DFT results

Within r²SCAN+rVV10, WMoN₄ (Pmmn) is found to have a net magnetic moment of 0.00 μB/atom.
Within HSE06, NiBO₂ (I4̄2d) is found to have a computed band gap of 1.98 eV.
Within r2SCAN, MnFeB (C2/c) is found to have a largest atomic moment of 2.52 μB, a magnetisation of 0.00 T, a size of the spin polarisation at Fermi level of 0.00 % and a lead of parallel spins over the best other order of -9 meV per magnetic atom.
BaCo₂GeO₆ (R3̄c) was studied in r²SCAN+U, where its formation energy equals -1.92 eV/atom.
Within r2SCAN, Cu₅ScO₄ (Pbcn) is found to have a computed least direct gap of 1.32 eV.
Cu₄ZrO₄ (P1) was studied in r2SCAN, where its volume equals 11.1 Å³/atom.
Within r2SCAN, Sc₄MgSi₂ (P31m) is found to have a density of 2.89 g/cm³, an energy above competing phases of 105 meV/atom, a cohesive energy of 4.40 eV/atom and a states at Fermi level of 0.68 per eV per atom.
MnMoO(PO₄) (C2/c) was studied in HSE06, where its computed band gap equals 2.56 eV.
Within r²SCAN+rVV10, BiGaZrO₅ (I4/mmm) is found to have a volume of 14.9 Å³/atom.
Y4InN5 (I4/m) was studied in PBEsol, where its net magnetic moment equals 0.00 μB/atom.
Within r2SCAN, Ge₂C (Cmmm) (spin-unpolarized) is found to have a computed least direct gap of 0.13 eV.
MgZrN₂ (R3̄m) was studied in r2SCAN, where its formation energy equals -1.60 eV/atom.